Calculations on the reaction Br* + H* → HBr(g) (recombinative desorption) at the two atoms of the upper terrace's last dimer (Si-Br and Ge-H) on stepped silicon (001)-(2×1) surface, rebonded SB edge structure, all other surface sites capped by H (surface cell area 4.73 nm²) with RPBE//r²SCAN+rVV10 (remark: not checked against measurements) yield a reaction energy (to the separated products) of 2.10 eV.
With r²SCAN+rVV10, we obtain for an unsupported 5-cation-layer HfO₂ (111) slab cleaved from the monoclinic P21/c phase (each surface carrying 3 added HCl per 49 Å²) (remark: not checked against measurements) an effective coordination number in cation layer 1 (counted from the surface, mean of both faces) of 6.5, an effective coordination number in cation layer 2 (counted from the surface, mean of both faces) of 6.7 and an effective coordination number in cation layer 3 (counted from the surface, mean of both faces) of 6.7.
With r²SCAN-D4/SMD//B3LYP-D4, we obtain for HF₂⁻-mediated Si–O bond scission in aqueous SiF₃-OAl(OH)₂(H₂O) (a molecular model of aluminum silicate) (3 additional explicit H₂O, etchant at 1 mol L⁻¹, alternative pathway (associative) rather than the lowest found) (remark: this method missed its lab check; the metal has fewer neighbors than in many solids, so may react far more easily than its film; the metal may hold too few waters; forms with a further bridge, which can be much lower, were left out) a Gibbs energy barrier at 25 °C (largest rise from the reactants or any minimum reached first) of 49.9 kJ/mol.
With r²SCAN+rVV10, we obtain for a substrate-free Hf₀.₅Zr₀.₅O₂ film 6 cation layers thick, cut parallel to the (100) plane of the antipolar Pbca crystal (Miller indices referred to a 10.0 × 5.2 × 5.1 Å cell, alternating Hf and Zr planes, 2 NH₃ adsorbed per 27 Å² cell on each surface) (remark: not checked against measurements; the bare film is only metastable; sensitive to the arrangement of H) a change in ionisation energy from the bare film (from the bulk band edge, mean of both faces) of -3.21 eV.
With GGA-PBEsol, we obtain for the band of the rock of CH3 bonded to C (mixed with the symmetric N-C stretch of CH bonded to two C and N; the 4th highest in wavenumber of 5 such; one mode per cell) at the reacting site after the step SiH3(NiPr2) → SiH3* + NiPr2* on bare Ru(0001) surface (1.0 nm² supercell) (remark: not checked against measurements; the product may have lower forms) an infrared intensity (per cell, field normal to the surface) of 0.5 km/mol.
With r²SCAN, we obtain for an Y_Hf-Si_Hf pair in zircon-type HfSiO₄ (charge -1, atom: Y with 8 O at 2.17 to 2.49 Å, part of the defect) a Bader charge of Y (ground state) of 2.28 e.
Calculations on an extra W atom in amorphous Mo2C (relaxed from the largest voids, mean over sites) with PBEsol on r²SCAN geometries (remark: not checked against measurements; a learned potential made the glass) yield a solution energy (against bulk W) of 1.23 eV.
Calculations on an isolated pair of neutral Os and Hg atoms (lowest electronic state found, relative to the separate atoms) with scalar-relativistic LDA (remark: not checked against measurements; lacks spin-orbit coupling, which matters here) yield an interaction energy (2 Å apart) of 2.959 eV, an interaction energy (2.2 Å apart) of 0.430 eV, an interaction energy (2.4 Å apart) of -0.522 eV and an interaction energy (2.6 Å apart) of -0.786 eV.
Calculations on an O atom (bonded to 3 Al at 1.72 to 2.02 Å; 2.4 Å from the defect's centre; 2.3 Å into the amorphous Al2O3 from the interface) at an O vacancy (charge 0; 3.8 Å into the amorphous Al2O3 from the interface) in a stack of Al₂O₃/Si(001) interface with PBEsol ΔSCF on HSE06 geometries (remark: atoms' shifts narrowly missed their lab check; one small model of the interface; includes a wider rearrangement of the stack) yield a core-level O 1s binding-energy shift (relative to the mean line inside the amorphous Al2O3 without the defect) of -0.91 eV, an initial-state part of the O 1s shift (relative to the mean line inside the amorphous Al2O3 without the defect) of -0.51 eV and a final-state (screening) part of the O 1s shift (relative to the mean line inside the amorphous Al2O3 without the defect) of -0.40 eV.
With HSE06 + transition-state theory with r²SCAN prefactors, we obtain for H interstitial in amorphous In-Nb-O (In:Nb = 5:1) (average over sites) (remark: a learned potential made the glass; not checked against measurements; only 4 of 12 sites gave a value; in r2SCAN it would probably ionise first at some sites) a log10 of the lowest-barrier hop's rate per second (charge -1, from H on metal to a hydroxyl, at 100 °C) of 1.5, a log10 of the lowest-barrier hop's rate per second (charge -1, from H on metal to a hydroxyl, at 250 °C) of 4.9 and a log10 of the lowest-barrier hop's rate per second (charge -1, from H on metal to a hydroxyl, at 400 °C) of 6.8.
Calculations on interstitial S in rhombohedral LaAlO3 (R-3c) (in the lowest form on its migration path) with GGA-PBEsol (remark: rough, as the host's stress is far from linear; a rival form or path lies close; not checked against measurements) yield a lowest principal value of the elastic dipole (positive if it expands the crystal) (charge +2, Fermi level at the valence band top) of 17.7 eV, a middle principal value of the elastic dipole (positive if it expands the crystal) (charge +2, Fermi level at the valence band top) of 22.8 eV and a highest principal value of the elastic dipole (positive if it expands the crystal) (charge +2, Fermi level at the valence band top) of 36.8 eV.
Calculations on the gas-phase dissociative ionization e⁻ + InCp3 → InCp2 + Cp⁺ + 2 e⁻ with r²SCAN-D4//ωB97X-D3(BJ) (remark: not checked against measurements) yield a thermochemical threshold energy at 0 K of 10.10 eV.